Relaxed structures from a DFT study of the etch step (*N)(*O)2SiF + H2O(g) → (*O)2SiF(OH) + *NH (H2O breaking the Si-N back bond) on amorphous Si2N2O with 1.7 NH2, 3.4 OH and 3.4 NH per nm²

They can include metastable forms, forms that only their symmetry keeps from distorting, and reference structures, such as a clean host or a free molecule. Many lattices were held, and may come from another functional. Learned potentials proposed many of the starting structures, and made any amorphous part.

A slab (1 F, 24 H, 37 N, 19 O and 35 Si atoms), relaxed in r2SCAN+rVV10 with the first 43 atoms held:
116
Lattice="10.922 0 0 0.0679 10.7905 0 0 0 25" pbc="T T F"
H 0.708 9.594 6
H 10.115 7.177 6.79
N 0.896 10.101 6.853
H 7.609 5.787 6.981
H 4.85 7.588 7.139
H 3.106 3.447 7.18
H 0.412 4.178 7.151
H 6.426 8.573 7.28
H 3.903 5.499 7.486
H 7.761 3.693 7.649
O 9.733 1.228 7.785
H 4.053 0.94 7.923
N 7.094 8.241 7.956
Si 10.594 10.637 7.956
N 2.712 3.195 8.079
Si 4.576 6.609 8.206
Si 7.427 6.565 8.23
Si 10.137 7.73 8.165
N 9.49 9.339 8.226
N 7.232 0.273 8.261
Si 1.631 9.395 8.302
H 3.095 9.39 8.338
N 7.762 3.069 8.437
Si 1.142 3.917 8.402
H 6.286 0.528 8.525
Si 8.35 1.501 8.583
N 0.922 7.84 8.628
Si 3.59 1.934 8.909
Si 7.85 9.495 8.861
N 6.018 6.035 9.082
N 8.939 6.819 9.06
N 0.775 10.541 9.269
N 3.588 7.161 9.469
O 0.424 2.97 9.571
N 1.164 5.246 9.554
Si 1.85 6.815 9.665
O 4.874 2.335 9.835
O 2.588 1.441 10.069
Si 8.107 3.356 10.133
N 8.503 1.684 10.305
N 9.365 4.446 10.44
Si 9.002 6.091 10.548
Si 0.161 4.258 10.594
Si 1.462 0.435 10.606
N 7.658 9.651 10.61
Si 6.159 5.46 10.726
N 6.684 3.823 10.953
Si 7.77 0.529 11.248
Si 3.832 7.166 11.188
Si 5.577 2.551 11.292
O 10.337 6.604 11.292
N 2.101 7.248 11.349
O 2.454 10.024 11.261
N 7.518 6.306 11.378
O 4.783 5.867 11.493
N 0.45 1.04 11.89
N 6.263 1.085 11.941
O 4.39 8.36 12.142
Si 1.804 8.775 12.063
N 0.134 9.107 12.072
N 0.426 4.021 12.325
Si 7.956 9.213 12.327
O 4.649 3.317 12.371
Si 10.414 7.644 12.55
N 8.804 10.728 12.53
Si 10.469 10.615 12.682
Si 0.851 2.418 12.865
Si 7.982 6.415 13.023
N 8.817 7.911 12.966
Si 5.916 0.183 13.439
N 2.47 2.237 13.359
N 6.624 9.337 13.415
Si 3.711 3.365 13.652
Si 10.72 5.079 13.701
N 0.351 6.743 13.705
N 2.305 8.679 13.715
Si 3.983 8.975 13.656
N 4.298 10.689 13.734
N 8.961 5.157 13.756
O 3.203 4.794 14.195
O 10.914 2.155 14.253
N 6.837 6.46 14.258
O 10.732 10.474 14.308
Si 3.231 1.095 14.435
O 6.602 1.017 14.639
Si 6.442 8.108 14.709
Si 1.361 7.684 14.772
N 4.394 2.397 14.972
O 6.669 3.82 14.991
Si 7.682 5.091 14.996
N 4.769 8.227 14.955
Si 0.31 0.888 15.24
N 0.564 4.57 15.16
H 4.249 7.478 15.407
N 2.001 0.674 15.543
H 0.297 3.642 15.46
Si 2.19 5.018 15.484
H 10.756 9.092 15.539
Si 6.409 2.304 15.612
H 4.009 2.788 15.841
N 2.325 6.681 15.784
O 0.491 8.481 15.903
O 7.356 8.488 16.006
H 2.264 10.744 16.231
F 7.966 2.176 16.271
H 7.753 7.718 16.439
O 10.47 1.051 16.647
H 9.527 1.293 16.582
N 8.295 5.433 16.552
H 9.288 5.63 16.606
O 2.755 4.133 16.741
H 2.184 6.935 16.757
O 5.673 2.174 17.088
H 2.138 3.602 17.251
H 8.021 4.834 17.317
H 6.311 1.994 17.785

A slab (1 F, 24 H, 37 N, 19 O and 35 Si atoms), relaxed in r2SCAN+rVV10 with the first 43 atoms held:
116
Lattice="10.922 0 0 0.0679 10.7905 0 0 0 25" pbc="T T F"
H 0.708 9.594 6
H 10.115 7.177 6.79
N 0.896 10.101 6.853
H 7.609 5.787 6.981
H 4.85 7.588 7.139
H 3.106 3.447 7.18
H 0.412 4.178 7.151
H 6.426 8.573 7.28
H 3.903 5.499 7.486
H 7.761 3.693 7.649
O 9.733 1.228 7.785
H 4.053 0.94 7.923
N 7.094 8.241 7.956
Si 10.594 10.637 7.956
N 2.712 3.195 8.079
Si 4.576 6.609 8.206
Si 7.427 6.565 8.23
Si 10.137 7.73 8.165
N 9.49 9.339 8.226
N 7.232 0.273 8.261
Si 1.631 9.395 8.302
H 3.095 9.39 8.338
N 7.762 3.069 8.437
Si 1.142 3.917 8.402
H 6.286 0.528 8.525
Si 8.35 1.501 8.583
N 0.922 7.84 8.628
Si 3.59 1.934 8.909
Si 7.85 9.495 8.861
N 6.018 6.035 9.082
N 8.939 6.819 9.06
N 0.775 10.541 9.269
N 3.588 7.161 9.469
O 0.424 2.97 9.571
N 1.164 5.246 9.554
Si 1.85 6.815 9.665
O 4.874 2.335 9.835
O 2.588 1.441 10.069
Si 8.107 3.356 10.133
N 8.503 1.684 10.305
N 9.365 4.446 10.44
Si 9.002 6.091 10.548
Si 0.161 4.258 10.594
Si 1.462 0.434 10.606
N 7.659 9.651 10.61
Si 6.159 5.459 10.726
N 6.684 3.823 10.953
Si 7.771 0.529 11.248
Si 3.832 7.165 11.188
Si 5.577 2.551 11.292
O 10.337 6.604 11.293
N 2.101 7.247 11.349
O 2.454 10.024 11.261
N 7.518 6.306 11.378
O 4.783 5.867 11.492
N 0.45 1.039 11.89
N 6.262 1.085 11.94
O 4.39 8.36 12.143
Si 1.804 8.774 12.064
N 0.135 9.107 12.074
N 0.426 4.021 12.324
Si 7.956 9.213 12.327
O 4.648 3.318 12.371
N 8.804 10.728 12.53
Si 10.415 7.643 12.551
Si 10.47 10.615 12.683
Si 0.851 2.418 12.864
Si 7.982 6.415 13.022
N 8.816 7.911 12.967
Si 5.916 0.183 13.438
N 2.47 2.236 13.358
N 6.624 9.337 13.414
Si 3.709 3.365 13.65
Si 10.719 5.078 13.701
N 0.352 6.742 13.705
N 2.306 8.678 13.716
Si 3.983 8.975 13.656
N 4.297 10.689 13.734
N 8.96 5.157 13.755
O 3.199 4.793 14.195
O 10.912 2.156 14.251
N 6.836 6.46 14.257
O 10.733 10.475 14.31
Si 3.231 1.095 14.434
O 6.601 1.016 14.638
Si 6.443 8.107 14.709
Si 1.362 7.681 14.773
N 4.395 2.398 14.97
O 6.665 3.821 14.986
Si 7.681 5.09 14.995
N 4.769 8.228 14.956
Si 0.309 0.892 15.24
N 0.561 4.569 15.161
H 4.25 7.48 15.411
N 2 0.68 15.545
H 0.286 3.646 15.467
Si 2.187 5.015 15.487
H 10.761 9.094 15.536
Si 6.408 2.305 15.609
H 4.016 2.788 15.841
N 2.325 6.678 15.787
O 0.493 8.481 15.903
O 7.358 8.487 16.004
H 2.263 10.75 16.235
F 7.965 2.18 16.266
H 7.766 7.719 16.43
N 8.295 5.43 16.55
O 10.47 1.06 16.646
H 9.526 1.3 16.581
H 9.292 5.597 16.61
O 2.746 4.135 16.75
H 2.178 6.93 16.759
O 5.673 2.178 17.086
H 2.141 3.549 17.211
H 7.994 4.851 17.321
H 6.31 2.003 17.783

A slab (1 F, 24 H, 37 N, 19 O and 35 Si atoms), relaxed in r2SCAN+rVV10 with the first 43 atoms held:
116
Lattice="10.922 0 0 0.0679 10.7905 0 0 0 25" pbc="T T F"
H 0.708 9.594 6
H 10.115 7.177 6.79
N 0.896 10.101 6.853
H 7.609 5.787 6.981
H 4.85 7.588 7.139
H 3.106 3.447 7.18
H 0.412 4.178 7.151
H 6.426 8.573 7.28
H 3.903 5.499 7.486
H 7.761 3.693 7.649
O 9.733 1.228 7.785
H 4.053 0.94 7.923
N 7.094 8.241 7.956
Si 10.594 10.637 7.956
N 2.712 3.195 8.079
Si 4.576 6.609 8.206
Si 7.427 6.565 8.23
Si 10.137 7.73 8.165
N 9.49 9.339 8.226
N 7.232 0.273 8.261
Si 1.631 9.395 8.302
H 3.095 9.39 8.338
N 7.762 3.069 8.437
Si 1.142 3.917 8.402
H 6.286 0.528 8.525
Si 8.35 1.501 8.583
N 0.922 7.84 8.628
Si 3.59 1.934 8.909
Si 7.85 9.495 8.861
N 6.018 6.035 9.082
N 8.939 6.819 9.06
N 0.775 10.541 9.269
N 3.588 7.161 9.469
O 0.424 2.97 9.571
N 1.164 5.246 9.554
Si 1.85 6.815 9.665
O 4.874 2.335 9.835
O 2.588 1.441 10.069
Si 8.107 3.356 10.133
N 8.503 1.684 10.305
N 9.365 4.446 10.44
Si 9.002 6.091 10.548
Si 0.161 4.258 10.594
Si 1.456 0.441 10.608
N 7.649 9.658 10.612
Si 6.159 5.462 10.726
N 6.686 3.828 10.953
Si 3.836 7.173 11.185
Si 7.764 0.538 11.252
Si 5.561 2.572 11.299
O 10.338 6.602 11.293
N 2.105 7.257 11.347
O 2.453 10.038 11.272
N 7.519 6.309 11.382
O 4.791 5.881 11.495
N 0.414 1.033 11.878
N 6.272 1.117 11.97
O 4.409 8.368 12.129
Si 1.81 8.781 12.067
N 0.139 9.106 12.079
O 4.614 3.372 12.329
N 0.421 4.009 12.324
Si 7.957 9.216 12.327
N 8.796 10.731 12.532
Si 10.425 7.641 12.552
Si 10.46 10.609 12.683
Si 0.843 2.398 12.858
Si 7.993 6.42 13.018
N 8.825 7.916 12.964
N 2.47 2.191 13.243
N 6.64 9.346 13.433
Si 5.941 0.204 13.46
Si 3.66 3.365 13.612
Si 4.012 8.977 13.645
Si 10.755 5.079 13.689
N 9 5.18 13.746
N 0.379 6.743 13.695
N 2.332 8.678 13.711
N 4.338 10.683 13.743
O 3.133 4.798 14.135
O 0.035 2.13 14.286
N 6.876 6.461 14.289
O 10.705 10.462 14.315
Si 3.24 1.105 14.378
O 6.705 1.011 14.663
Si 6.457 8.113 14.722
Si 1.396 7.671 14.765
N 4.3 2.393 14.87
N 4.783 8.214 14.948
Si 7.795 5.149 15.025
O 6.881 3.791 15.059
Si 0.366 0.84 15.241
N 0.561 4.572 15.161
H 4.257 7.465 15.395
N 2.046 0.609 15.481
H 0.261 3.668 15.5
Si 2.196 5.003 15.484
H 10.796 9.087 15.518
Si 6.956 2.27 15.612
H 4.404 2.711 15.823
N 2.353 6.667 15.785
O 0.521 8.471 15.892
F 8.51 2.128 16.012
O 7.346 8.512 16.033
H 2.321 10.639 16.12
H 7.818 7.764 16.429
N 8.426 5.526 16.562
H 9.427 5.677 16.609
O 10.685 0.907 16.734
H 9.742 1.102 16.787
O 2.733 4.183 16.789
H 2.184 6.915 16.756
H 2.396 3.293 16.933
O 6.163 2.212 17.035
H 6.063 1.34 17.427
H 8.105 5.024 17.378

A slab (1 F, 24 H, 37 N, 19 O and 35 Si atoms), relaxed in r2SCAN+rVV10 with the first 43 atoms held:
116
Lattice="10.922 0 0 0.0679 10.7905 0 0 0 25" pbc="T T F"
H 0.708 9.594 6
H 10.115 7.177 6.79
N 0.896 10.101 6.853
H 7.609 5.787 6.981
H 4.85 7.588 7.139
H 3.106 3.447 7.18
H 0.412 4.178 7.151
H 6.426 8.573 7.28
H 3.903 5.499 7.486
H 7.761 3.693 7.649
O 9.733 1.228 7.785
H 4.053 0.94 7.923
N 7.094 8.241 7.956
Si 10.594 10.637 7.956
N 2.712 3.195 8.079
Si 4.576 6.609 8.206
Si 7.427 6.565 8.23
Si 10.137 7.73 8.165
N 9.49 9.339 8.226
N 7.232 0.273 8.261
Si 1.631 9.395 8.302
H 3.095 9.39 8.338
N 7.762 3.069 8.437
Si 1.142 3.917 8.402
H 6.286 0.528 8.525
Si 8.35 1.501 8.583
N 0.922 7.84 8.628
Si 3.59 1.934 8.909
Si 7.85 9.495 8.861
N 6.018 6.035 9.082
N 8.939 6.819 9.06
N 0.775 10.541 9.269
N 3.588 7.161 9.469
O 0.424 2.97 9.571
N 1.164 5.246 9.554
Si 1.85 6.815 9.665
O 4.874 2.335 9.835
O 2.588 1.441 10.069
Si 8.107 3.356 10.133
N 8.503 1.684 10.305
N 9.365 4.446 10.44
Si 9.002 6.091 10.548
Si 0.161 4.258 10.594
Si 1.456 0.442 10.607
N 7.651 9.657 10.615
Si 6.162 5.465 10.728
N 6.686 3.827 10.955
Si 3.834 7.179 11.189
Si 7.765 0.535 11.254
Si 5.569 2.563 11.289
O 10.337 6.605 11.291
N 2.103 7.257 11.347
O 2.449 10.037 11.27
N 7.524 6.307 11.38
O 4.794 5.89 11.497
N 0.427 1.043 11.883
N 6.265 1.106 11.967
O 4.389 8.378 12.144
Si 1.801 8.782 12.063
N 0.129 9.106 12.064
O 4.598 3.361 12.3
N 0.413 4.021 12.326
Si 7.952 9.213 12.333
N 8.795 10.731 12.538
Si 10.416 7.641 12.55
Si 10.463 10.612 12.673
Si 0.821 2.418 12.868
Si 7.993 6.408 13.023
N 8.818 7.912 12.971
N 2.443 2.235 13.322
N 6.635 9.342 13.442
Si 5.926 0.184 13.46
Si 3.663 3.386 13.589
Si 10.737 5.079 13.715
N 0.36 6.747 13.703
N 2.302 8.69 13.714
Si 3.98 8.986 13.662
N 8.979 5.164 13.771
N 4.309 10.697 13.758
O 3.164 4.838 14.082
N 6.829 6.438 14.242
O 10.898 2.146 14.269
O 10.73 10.463 14.298
Si 3.239 1.137 14.412
O 6.6 1.049 14.689
Si 6.432 8.078 14.716
Si 1.364 7.689 14.771
N 4.347 2.449 14.886
O 6.802 3.734 14.914
Si 7.695 5.099 15.003
N 4.762 8.22 14.954
Si 0.329 0.867 15.229
N 0.611 4.57 15.159
Si 5.991 2.403 15.341
Si 2.245 5.037 15.447
H 4.242 7.455 15.384
N 2.015 0.694 15.522
H 0.352 3.664 15.52
H 10.759 9.088 15.525
N 2.341 6.697 15.78
O 0.491 8.483 15.901
O 7.324 8.417 16.041
H 2.225 0 16.233
H 7.852 7.664 16.353
H 3.318 3.384 16.457
N 8.331 5.44 16.54
H 9.566 0.753 16.685
O 10.51 0.936 16.663
O 2.887 4.22 16.709
H 9.331 5.355 16.669
H 2.154 6.924 16.753
F 6.117 2.269 16.916
H 4.603 5.216 17.106
O 5.482 5.625 17.056
H 7.805 5.154 17.354
H 5.377 6.505 17.435

A slab (1 F, 24 H, 37 N, 19 O and 35 Si atoms), relaxed in r2SCAN+rVV10 with the first 43 atoms held:
116
Lattice="10.922 0 0 0.0679 10.7905 0 0 0 25" pbc="T T F"
H 0.708 9.594 6
H 10.115 7.177 6.79
N 0.896 10.101 6.853
H 7.609 5.787 6.981
H 4.85 7.588 7.139
H 3.106 3.447 7.18
H 0.412 4.178 7.151
H 6.426 8.573 7.28
H 3.903 5.499 7.486
H 7.761 3.693 7.649
O 9.733 1.228 7.785
H 4.053 0.94 7.923
N 7.094 8.241 7.956
Si 10.594 10.637 7.956
N 2.712 3.195 8.079
Si 4.576 6.609 8.206
Si 7.427 6.565 8.23
Si 10.137 7.73 8.165
N 9.49 9.339 8.226
N 7.232 0.273 8.261
Si 1.631 9.395 8.302
H 3.095 9.39 8.338
N 7.762 3.069 8.437
Si 1.142 3.917 8.402
H 6.286 0.528 8.525
Si 8.35 1.501 8.583
N 0.922 7.84 8.628
Si 3.59 1.934 8.909
Si 7.85 9.495 8.861
N 6.018 6.035 9.082
N 8.939 6.819 9.06
N 0.775 10.541 9.269
N 3.588 7.161 9.469
O 0.424 2.97 9.571
N 1.164 5.246 9.554
Si 1.85 6.815 9.665
O 4.874 2.335 9.835
O 2.588 1.441 10.069
Si 8.107 3.356 10.133
N 8.503 1.684 10.305
N 9.365 4.446 10.44
Si 9.002 6.091 10.548
Si 0.161 4.258 10.594
Si 1.458 0.44 10.608
N 7.652 9.66 10.611
Si 6.162 5.466 10.728
N 6.686 3.828 10.956
Si 3.832 7.176 11.187
Si 7.765 0.54 11.258
Si 5.557 2.573 11.295
O 10.336 6.609 11.288
N 2.101 7.257 11.346
O 2.451 10.032 11.265
N 7.523 6.309 11.389
O 4.797 5.894 11.5
N 0.438 1.042 11.89
N 6.265 1.114 11.976
O 4.389 8.371 12.141
Si 1.802 8.782 12.065
N 0.131 9.11 12.071
O 4.583 3.386 12.293
N 0.427 4.019 12.319
Si 7.961 9.207 12.317
N 8.796 10.727 12.537
Si 10.426 7.641 12.551
Si 10.466 10.616 12.682
Si 0.842 2.419 12.874
Si 8.01 6.411 13.027
N 8.826 7.913 12.975
N 2.459 2.239 13.34
Si 5.921 0.163 13.445
N 6.628 9.315 13.406
Si 3.688 3.379 13.62
Si 10.76 5.075 13.705
N 8.998 5.157 13.748
N 0.371 6.741 13.693
N 2.303 8.683 13.714
Si 3.976 8.976 13.656
N 4.31 10.679 13.744
O 3.215 4.818 14.18
O 10.91 2.143 14.267
N 6.872 6.431 14.29
O 10.721 10.472 14.31
Si 3.262 1.131 14.416
O 6.633 0.953 14.711
Si 6.437 8.081 14.697
N 4.423 2.399 14.836
O 6.894 3.645 14.818
Si 1.371 7.675 14.775
N 4.773 8.212 14.946
Si 7.732 5.039 14.965
N 0.606 4.562 15.143
Si 0.356 0.871 15.231
Si 6.043 2.35 15.306
N 2.035 0.665 15.509
H 0.323 3.681 15.543
Si 2.22 5.012 15.51
H 4.218 7.545 15.482
H 10.775 9.098 15.489
N 2.348 6.693 15.78
H 5.079 5.593 15.853
O 0.484 8.48 15.885
O 7.372 8.408 16.004
H 2.311 10.782 16.239
H 7.217 9.266 16.412
N 8.055 5.258 16.62
H 9.585 0.809 16.669
O 10.535 0.957 16.667
O 2.652 4.127 16.788
O 5.097 5.384 16.796
H 2.197 6.932 16.756
F 6.248 2.259 16.879
H 8.516 6.121 16.886
H 6.049 5.363 17.015
H 3.576 4.279 17.057
H 8.4 4.481 17.168

A slab (1 F, 24 H, 37 N, 19 O and 35 Si atoms), relaxed in r2SCAN+rVV10 with the first 43 atoms held:
116
Lattice="10.922 0 0 0.0679 10.7905 0 0 0 25" pbc="T T F"
H 0.708 9.594 6
H 10.115 7.177 6.79
N 0.896 10.101 6.853
H 7.609 5.787 6.981
H 4.85 7.588 7.139
H 3.106 3.447 7.18
H 0.412 4.178 7.151
H 6.426 8.573 7.28
H 3.903 5.499 7.486
H 7.761 3.693 7.649
O 9.733 1.228 7.785
H 4.053 0.94 7.923
N 7.094 8.241 7.956
Si 10.594 10.637 7.956
N 2.712 3.195 8.079
Si 4.576 6.609 8.206
Si 7.427 6.565 8.23
Si 10.137 7.73 8.165
N 9.49 9.339 8.226
N 7.232 0.273 8.261
Si 1.631 9.395 8.302
H 3.095 9.39 8.338
N 7.762 3.069 8.437
Si 1.142 3.917 8.402
H 6.286 0.528 8.525
Si 8.35 1.501 8.583
N 0.922 7.84 8.628
Si 3.59 1.934 8.909
Si 7.85 9.495 8.861
N 6.018 6.035 9.082
N 8.939 6.819 9.06
N 0.775 10.541 9.269
N 3.588 7.161 9.469
O 0.424 2.97 9.571
N 1.164 5.246 9.554
Si 1.85 6.815 9.665
O 4.874 2.335 9.835
O 2.588 1.441 10.069
Si 8.107 3.356 10.133
N 8.503 1.684 10.305
N 9.365 4.446 10.44
Si 9.002 6.091 10.548
Si 0.161 4.258 10.594
Si 1.457 0.442 10.607
N 7.65 9.659 10.615
Si 6.16 5.465 10.727
N 6.685 3.828 10.956
Si 3.835 7.182 11.185
Si 7.763 0.54 11.258
Si 5.558 2.571 11.297
O 10.336 6.609 11.289
N 2.104 7.258 11.346
O 2.449 10.035 11.266
N 7.522 6.31 11.38
O 4.797 5.896 11.5
N 0.436 1.044 11.889
N 6.264 1.112 11.976
O 4.396 8.383 12.131
Si 1.801 8.782 12.062
N 0.13 9.11 12.07
O 4.583 3.384 12.295
N 0.43 4.019 12.321
Si 7.956 9.21 12.328
N 8.796 10.729 12.538
Si 10.418 7.643 12.55
Si 10.465 10.617 12.68
Si 0.841 2.417 12.875
Si 7.996 6.407 13.019
N 8.819 7.91 12.977
N 2.457 2.24 13.343
N 6.636 9.325 13.436
Si 5.932 0.177 13.464
Si 3.687 3.379 13.621
Si 3.987 8.988 13.647
Si 10.757 5.08 13.695
N 8.999 5.163 13.737
N 0.372 6.746 13.69
N 2.312 8.685 13.71
N 4.316 10.69 13.755
O 3.21 4.821 14.18
O 10.91 2.146 14.272
N 6.849 6.415 14.265
O 10.729 10.472 14.305
Si 3.261 1.137 14.428
O 6.64 1.001 14.701
Si 6.441 8.072 14.712
O 6.85 3.693 14.85
Si 1.373 7.683 14.764
N 4.409 2.414 14.853
N 4.768 8.203 14.935
Si 7.751 5.048 14.974
Si 0.349 0.87 15.237
N 0.587 4.577 15.154
Si 6.035 2.373 15.325
H 4.177 7.54 15.434
N 2.03 0.674 15.518
H 0.333 3.663 15.5
Si 2.212 5.015 15.502
H 10.789 9.114 15.485
H 5.118 5.631 15.718
N 2.342 6.696 15.787
O 0.483 8.478 15.879
O 7.299 8.41 16.06
H 2.241 0.018 16.262
H 7.881 7.693 16.353
N 8.384 5.331 16.522
H 9.393 5.327 16.617
O 5.265 5.356 16.636
H 9.58 0.758 16.682
O 10.525 0.939 16.668
O 2.635 4.127 16.786
H 2.12 6.925 16.753
F 6.207 2.279 16.899
H 3.578 4.169 17
H 5.269 6.18 17.137
H 7.93 4.925 17.328

A slab (1 F, 24 H, 37 N, 19 O and 35 Si atoms), relaxed in r2SCAN+rVV10 with the first 43 atoms held:
116
Lattice="10.922 0 0 0.0679 10.7905 0 0 0 25" pbc="T T F"
H 0.708 9.594 6
H 10.115 7.177 6.79
N 0.896 10.101 6.853
H 7.609 5.787 6.981
H 4.85 7.588 7.139
H 3.106 3.447 7.18
H 0.412 4.178 7.151
H 6.426 8.573 7.28
H 3.903 5.499 7.486
H 7.761 3.693 7.649
O 9.733 1.228 7.785
H 4.053 0.94 7.923
N 7.094 8.241 7.956
Si 10.594 10.637 7.956
N 2.712 3.195 8.079
Si 4.576 6.609 8.206
Si 7.427 6.565 8.23
Si 10.137 7.73 8.165
N 9.49 9.339 8.226
N 7.232 0.273 8.261
Si 1.631 9.395 8.302
H 3.095 9.39 8.338
N 7.762 3.069 8.437
Si 1.142 3.917 8.402
H 6.286 0.528 8.525
Si 8.35 1.501 8.583
N 0.922 7.84 8.628
Si 3.59 1.934 8.909
Si 7.85 9.495 8.861
N 6.018 6.035 9.082
N 8.939 6.819 9.06
N 0.775 10.541 9.269
N 3.588 7.161 9.469
O 0.424 2.97 9.571
N 1.164 5.246 9.554
Si 1.85 6.815 9.665
O 4.874 2.335 9.835
O 2.588 1.441 10.069
Si 8.107 3.356 10.133
N 8.503 1.684 10.305
N 9.365 4.446 10.44
Si 9.002 6.091 10.548
Si 0.161 4.258 10.594
Si 1.457 0.44 10.607
N 7.653 9.657 10.61
Si 6.163 5.465 10.729
N 6.687 3.827 10.955
Si 3.83 7.173 11.192
Si 7.767 0.535 11.254
Si 5.568 2.564 11.287
O 10.338 6.604 11.291
N 2.1 7.256 11.347
O 2.452 10.035 11.268
N 7.524 6.307 11.389
O 4.794 5.886 11.497
N 0.428 1.041 11.882
N 6.264 1.105 11.965
Si 1.804 8.782 12.067
N 0.132 9.108 12.063
O 4.38 8.363 12.158
O 4.596 3.358 12.298
N 0.413 4.021 12.323
Si 7.958 9.208 12.321
Si 10.427 7.64 12.55
N 8.795 10.729 12.537
Si 10.464 10.611 12.673
Si 0.82 2.419 12.866
Si 8.01 6.417 13.03
N 8.828 7.917 12.97
N 2.443 2.23 13.319
Si 5.914 0.164 13.437
N 6.628 9.327 13.41
Si 3.662 3.381 13.588
Si 10.743 5.075 13.722
N 0.362 6.743 13.705
N 2.29 8.69 13.722
Si 3.967 8.971 13.675
N 4.301 10.684 13.745
N 8.981 5.161 13.775
O 3.176 4.83 14.088
O 10.893 2.144 14.263
N 6.865 6.46 14.275
O 10.724 10.465 14.3
Si 3.237 1.126 14.401
O 6.593 0.994 14.695
Si 6.429 8.092 14.711
O 6.832 3.684 14.842
Si 1.357 7.683 14.787
N 4.358 2.431 14.873
Si 7.68 5.076 14.985
N 4.769 8.238 14.971
N 0.631 4.559 15.142
Si 0.333 0.87 15.223
Si 6.001 2.375 15.305
N 2.017 0.687 15.516
Si 2.255 5.034 15.456
H 4.304 7.493 15.489
H 10.744 9.083 15.521
H 0.339 3.694 15.569
N 2.339 6.693 15.771
O 0.48 8.489 15.905
O 7.378 8.421 16.008
H 2.289 10.771 16.218
H 3.309 3.368 16.463
H 7.09 9.163 16.547
N 8.012 5.287 16.635
H 9.565 0.783 16.667
O 10.512 0.952 16.659
O 2.866 4.195 16.716
H 2.322 6.956 16.751
F 6.176 2.281 16.885
H 8.513 6.124 16.908
O 5.125 6.093 17.12
H 8.281 4.497 17.205
H 4.556 5.319 17.228
H 6.039 5.768 17.175

A slab (1 F, 24 H, 37 N, 19 O and 35 Si atoms), relaxed in r2SCAN+rVV10 with the first 43 atoms held:
116
Lattice="10.922 0 0 0.0679 10.7905 0 0 0 25" pbc="T T F"
H 0.708 9.594 6
H 10.115 7.177 6.79
N 0.896 10.101 6.853
H 7.609 5.787 6.981
H 4.85 7.588 7.139
H 3.106 3.447 7.18
H 0.412 4.178 7.151
H 6.426 8.573 7.28
H 3.903 5.499 7.486
H 7.761 3.693 7.649
O 9.733 1.228 7.785
H 4.053 0.94 7.923
N 7.094 8.241 7.956
Si 10.594 10.637 7.956
N 2.712 3.195 8.079
Si 4.576 6.609 8.206
Si 7.427 6.565 8.23
Si 10.137 7.73 8.165
N 9.49 9.339 8.226
N 7.232 0.273 8.261
Si 1.631 9.395 8.302
H 3.095 9.39 8.338
N 7.762 3.069 8.437
Si 1.142 3.917 8.402
H 6.286 0.528 8.525
Si 8.35 1.501 8.583
N 0.922 7.84 8.628
Si 3.59 1.934 8.909
Si 7.85 9.495 8.861
N 6.018 6.035 9.082
N 8.939 6.819 9.06
N 0.775 10.541 9.269
N 3.588 7.161 9.469
O 0.424 2.97 9.571
N 1.164 5.246 9.554
Si 1.85 6.815 9.665
O 4.874 2.335 9.835
O 2.588 1.441 10.069
Si 8.107 3.356 10.133
N 8.503 1.684 10.305
N 9.365 4.446 10.44
Si 9.002 6.091 10.548
Si 0.161 4.258 10.594
Si 1.455 0.442 10.609
N 7.655 9.655 10.614
Si 6.159 5.464 10.727
N 6.687 3.827 10.955
Si 3.832 7.179 11.189
Si 7.771 0.534 11.254
Si 5.567 2.564 11.289
O 10.334 6.609 11.292
N 2.102 7.259 11.347
O 2.447 10.035 11.271
N 7.521 6.306 11.383
O 4.793 5.889 11.497
N 0.428 1.041 11.886
N 6.264 1.102 11.957
O 4.393 8.374 12.145
Si 1.799 8.782 12.068
N 0.128 9.109 12.079
O 4.613 3.362 12.315
N 0.419 4.019 12.322
Si 7.964 9.212 12.327
N 8.798 10.73 12.539
Si 10.42 7.64 12.556
Si 10.467 10.617 12.694
Si 0.826 2.414 12.873
Si 7.995 6.408 13.022
N 8.818 7.909 12.977
N 2.452 2.229 13.313
Si 5.921 0.18 13.441
N 6.638 9.338 13.431
Si 3.664 3.381 13.598
Si 10.752 5.071 13.709
N 0.365 6.739 13.699
N 2.304 8.682 13.718
Si 3.976 8.982 13.662
N 8.984 5.158 13.76
N 4.311 10.691 13.752
O 3.167 4.826 14.107
O 10.901 2.151 14.267
N 6.845 6.434 14.265
O 10.728 10.477 14.316
Si 3.234 1.129 14.409
O 6.608 1.045 14.666
Si 6.434 8.084 14.692
Si 1.367 7.677 14.778
N 4.354 2.437 14.887
O 6.791 3.747 14.979
Si 7.731 5.084 14.994
N 4.772 8.217 14.951
N 0.602 4.575 15.159
Si 0.315 0.888 15.264
Si 5.99 2.385 15.329
H 4.234 7.482 15.411
N 2.016 0.693 15.51
H 0.326 3.686 15.55
Si 2.24 5.02 15.475
H 10.801 9.129 15.496
N 2.347 6.688 15.782
O 0.475 8.472 15.888
O 7.364 8.457 15.999
H 2.225 0.043 16.26
H 7.771 7.684 16.423
H 3.314 3.384 16.512
N 8.316 5.411 16.557
H 9.313 5.565 16.649
O 10.534 0.981 16.687
O 2.807 4.178 16.737
H 2.213 6.931 16.759
H 7.929 10.024 16.766
H 9.621 0.616 16.868
F 6.149 2.192 16.908
H 7.471 0.643 17.258
O 8.255 10.789 17.278
H 7.962 4.899 17.353
